Task: estimate the r2SCAN+rVV10 with PBEsol's Born charges and ε∞ result for an anatase cell of 16 TiO$_2$ units with 2 Sc and 1 W occupying Ti positions (most stable ordering identified (P$\bar{4}$m2), optimized at zero stress, undistorted anatase axes labeled so that a ≤ b, single-domain state at 0 K and fixed strain) (remark: this method missed its lab check; a very soft mode makes the permittivity uncertain along one axis; functionals give different space groups).
Answer: lowest principal static dielectric constant 23.4, intermediate principal static dielectric constant 173 and largest principal component of the total (electronic + ionic) static dielectric tensor 173

Task: estimate the PBEsol (partly with r2SCAN force constants) + T-matrix and Boltzmann transport result for a substitutional Nb impurity at the Ga site in indium gallium zinc oxide (ZnInGaO$_4$) in R3m (ordered cell, q = +2, no phonon-electron scattering, isotropic average) (remark: the same calculation in r2SCAN missed its lab check on dopants that give free carriers; the defect's scattering is probably a little low; the real, disordered material conducts heat much less well).
Answer: n$_{defect}$ for a 10% reduction in κ$_L$ at 300 K 9.3e+19 per cm³

Task: estimate the r²SCAN result for regular germanium-germanium bond near the interface of GeO$_2$ on Ge(001) (1.1 Å into the Ge from interface 1, total charge 0, reaction: Ge-Ge + HF → Ge-F + H-Ge) (remark: one path at one site in one model; not checked against measurements).
Answer: initial-state energy, E$_{IS}$, with the lone neutral site and HF in the gas phase as the energy zero -0.26 eV and energy of the final state with respect to the neutral site plus free HF 1.00 eV

Task: estimate the RPBE on rescaled r2SCAN geometries result for a F interstitial defect in trinickel aluminide (Ni$_3$Al) in Pm$\bar{3}$m (HF/H$_2$ atmosphere at 1 bar per gas, in the absence of compound formation) (remark: not checked against measurements; run without spin, though r2SCAN would give the crystal moments).
Answer: log10 of the fluorine solubility (atoms per host atom) at 100 °C -55.0, log10 of the fluorine solubility (atoms per host atom) at 400 °C -32.6 and log10 of the fluorine solubility (atoms per host atom) at 800 °C -22.1

Task: estimate the HSE result for the nitrogen-on-oxygen substitutional defect in amorphous indium-gallium-zinc oxide (In:Ga:Zn molar ratio of 2:1:1) (O site, original bond lengths 1.98 Å (Zn) and 2.07, 2.15, 2.28 Å (In)) (remark: a learned potential made the glass; not checked against measurements, and a related check on crystals missed; a single hole may be bound too weakly; one site in one model).
Answer: trap depth E$_c$ − E$_t$ (1+/0) 0.12 eV, trap depth E$_c$ − E$_t$ (0/1-) 1.06 eV, trap level E$_t$ − E$_v$ (1+/0) 2.13 eV and trap level E$_t$ − E$_v$ (0/1-) 1.19 eV

Task: estimate the harmonic transition-state theory on rev-vdW-DF2 result for the reaction Ti(CH3)Cl3* → TiCl3* + CH3* on Si-terminated C54-TiSi2(111) (remark: this method missed its lab check on barriers; the surface itself rearranges).
Answer: base-10 logarithm of the forward reaction rate constant in s⁻¹ at 200 °C 10.9, base-10 logarithm of the forward reaction rate constant in s⁻¹ at 300 °C 11.1, base-10 logarithm of the forward reaction rate constant in s⁻¹ at 400 °C 11.3, log10 of the reverse rate constant in s⁻¹ at 300 °C, per site at unit coverages 7.7 and log10 of the fraction of gas-phase collisions with the surface that lead to reaction at 300 °C 0.0

Task: estimate the LC-ωPBE-D3(BJ)/SMD//B3LYP-D4 result for the aqueous oxidation of the Si-H bond of SiH(GeH3)2-H (a cluster model of SiGe) by H2O2 (3 further explicit waters, etchant at 1 mol/L, multistep oxidation) (remark: this method missed its lab check; in ωB97M-V/SMD it lies below a neighboring minimum, so is no barrier from that side).
Answer: Gibbs free energy of the first transition state (Si-O bond formation and 2 H transfers) relative to the separated reactants at 25 °C 107.3 kJ/mol

Task: estimate the ωB97M-V//PBE0-D3(BJ) result for the gas-phase reaction ZrCpCl3 → ZrCpCl2 + Cl (remark: not checked against measurements).
Answer: BDE at 298 K 457.5 kJ/mol, Gibbs free energy change of the reaction at 298 K and 1 bar 410 kJ/mol, Gibbs free energy change of the reaction at 500 K and 1 bar 379 kJ/mol and Gibbs free energy change of the reaction at 700 K and 1 bar 347 kJ/mol

Q: What does DD-PBE0 on r2SCAN+rVV10 geometries give for a (110) SrTiO$_3$/BaTiO$_3$ perovskite SL (alternating 1 and 3 cation layers, zero stress, space group Pm) (remark: not checked against measurements)?
A: The calculated bandgap is 3.70 eV.

Task: estimate the PBEsol ΔSCF on r2SCAN geometries result for a W atom (bonded to 1 O at 1.85 Å and 7 W at 2.66 to 3.20 Å; in the electrode's outer plane that the polarization points away from) in a stack of W(001)/orthorhombic Hf$_{0.5}$Zr$_{0.5}$O$_2$/W(001) stack with 6.0 extra O atoms per nm² (remark: atoms' shifts narrowly missed their lab check; one small model of the interface; the stack has a lower, rebuilt form).
Answer: W 4f7/2 XPS peak position in binding energy (E$_F$ = 0, calibrated to one measured peak) 31.38 eV, W 4f chemical shift from the mean binding energy in the electrode interior 0.33 eV, W 4f XPS shift (initial-state part, referenced to the average peak position inside the electrode) 0.45 eV and final-state component of the W 4f CLS (vs. mean line in the electrode interior) -0.12 eV

Task: estimate the CCSD(T)//ωB97X-D3(BJ) result for the electron-impact fragmentation of FeOBr$_2$ gas into the cation FeBr$_2$⁺ and the atomic anion O⁻ (remark: not checked against measurements; some of this molecule's thresholds have a large triples correction).
Answer: thermodynamic threshold (T = 0 K) 10.84 eV

Q: What does ωB97M-V//ωB97X-D3(BJ) give for gaseous La(SH)2 (name: bis(sulfanyl)lanthanum)?
A: The La 6s character of the orbital vacated on vertical ionization is 51 %, the La 5d character of the orbital vacated on vertical ionization is 40 %, the hole-orbital weight outside the occupied free-atom shells (vertical ionization) is 8 % and the RMS radius of the orbital vacated by vertical ionization is 2.2 Å.

Q: What does r2SCAN+rVV10 + harmonic transition-state theory on rescaled rev-vdW-DF2 geometries and vibrations give for inward diffusion of F at the Al/Ni-terminated NiAl(110) surface (1.4 F atoms/nm², from its most stable site up to 2.15 Å deep to that 2.15 to 4.3 Å deep) (remark: not checked against measurements)?
A: The log₁₀ k (T = 200 °C, k in s⁻¹) is 8.0, the log₁₀ k (T = 300 °C, k in s⁻¹) is 8.8 and the log₁₀ k (T = 400 °C, k in s⁻¹) is 9.3.

Task: estimate the ωB97X-D3(BJ) result for gaseous ZrCl2 (name: zirconium dichloride).
Answer: zero-point energy correction 0.051 eV

Task: estimate the transition-state theory on ωB97M-V//r2SCAN+rVV10 result for hexafluoroacetylacetone (enol) adsorbed on amorphous Si3N4 with 4.3 NH2 and 4.3 NH per nm² (1.16 nm² cell, gas at 10 Pa) (remark: not checked against measurements; one patch of a glass that a learned potential made; the slab has a lower form).
Answer: log10 of the equilibrium fractional coverage by the intact molecule at 250 °C, ignoring reactions -6.5

Task: estimate the r2SCAN ΔSCF on r2SCAN+rVV10 geometries result for a C atom (bonded to 2 H and 2 C) of intact adsorbed EtCOOH on Ru(0001), with a quarter layer of O in hcp hollows (2×2) (coverage 0.99 per nm²) (remark: its lab check passed, but had no case like this; the hole is probably overscreened in this small cell).
Answer: BE(C 1s) relative to the Fermi edge with single-line experimental calibration 285.62 eV